Calculated properties

Formula & System & Theory & Remark & Lu 5d weight in the excess-electron MO of the relaxed anion [%] & Fraction of the excess-electron orbital not spanned by the occupied free-atom shells at the anion equilibrium geometry [%] & Root-mean-square radius of the excess electron's orbital at the optimized anion geometry [Å] \\
\hline
gaseous LuBr & name: lutetium monobromide & ωB97M-V//ωB97X-D3(BJ) & more diffuse functions might bind the anion more & 23 & 77 & 3.8 \\